Computed values

Ru (No. 194), Ge substituting for Ru at the (10-11) coherent twin boundary | r2SCAN meta-GGA | Bader charge of Ge (on the tighter site in the fault plane): 0.17 e | distance from Ge to its nearest atom (on the tighter site in the fault plane): 2.54 Å | Bader charge of Ge (far from the fault): 0.18 e | distance from Ge to its nearest atom (far from the fault): 2.667 Å | relaxation volume (far from the fault): 1.0 Å³